Ge, complex of F in an interstitial position and O in an interstitial position, at the measured lattice, charge -1; r2SCAN (remark: such values missed their lab check; one k-point can split like atoms by about 0.3 eV); initial-state Ge 2p core-level binding energy shift relative to the pristine crystal for an atom 1.5 Å from the defect center -0.51 eV; initial-state Ge 2p core-level binding energy shift relative to the pristine crystal for an atom 2.0 Å from the defect center -0.58 eV; initial-state Ge 2p core-level binding energy shift relative to the pristine crystal for an atom 2.8 Å from the defect center -0.30 eV; initial-state contribution to the Ge 2p XPS binding-energy shift from the pristine crystal, averaged over 2 atoms 3.0 Å from the defect centre -0.46 eV; initial-state Ge 2p core-level binding energy shift relative to the pristine crystal for an atom 3.5 Å from the defect center -0.61 eV; initial-state contribution to the Ge 2p XPS binding-energy shift from the pristine crystal, averaged over 2 atoms 3.6 Å from the defect centre -0.39 eV
zinc blende Si0.5Ge0.5, Ga incorporated on the Si sublattice, an ordered alloy, charge -1; r2SCAN (remark: such values missed their lab check; one k-point can split like atoms by about 0.3 eV); initial-state contribution to the Ge 2p XPS binding-energy shift from the pristine crystal, averaged over 4 atoms 2.4 Å from the defect centre -0.64 eV